Simulation summary

cubic Cs2KIrF6 [#225]; optPBE-vdW; calculated smallest direct gap: 2.486 eV
hexagonal Hf6RuIn2 [#189], Ga_In center, 1-in-6 replacement; r2SCAN; lattice constant a: 8.051 Å; lattice constant c: 3.355 Å; mean distance from the doped site to its 11 nearest neighbours: 3.032 Å; change in volume per atom: -1.329 %
V4Ru3Co [P4/mmm], (110) surface, 4.2 Å film; PBEsol+DMFT; largest lasting moment of a d shell in the paramagnet: 0.443 μB; largest instantaneous moment of a d shell: 1.970 μB; mass enhancement of the quasiparticles: 1.415
rhombohedral Hf2RhAl3 [#166], Rh_Hf^0 center, 24-atom simulation cell, with respect to the elemental phases; LDA (remark: doubtful: it includes the strain energy of another functional's geometry); defect formation energy: 0.06 eV
Zr3C2S [P63/mmc], neutral Zr vacancy (3-fold site), 48-atom cell, from the pure elements; HSE06 (remark: doubtful: it includes the strain energy of another functional's geometry); defect formation energy: 5.07 eV
tetragonal Y4RuPt3 [#123], (110) face, 4.8 Å slab; r²SCAN+SOC (remark: doubtful: it includes the strain energy of another functional's geometry); surface energy: 1.16 J/m²
CdZn3STe3 [Pmm2], neutral Cd vacancy, 32-atom cell, from the pure elements; PBEsol; defect formation energy: 2.00 eV
monoclinic Al2InGa3As2Sb4 [#5]; HSE06; volume: 22.4 Å³ per atom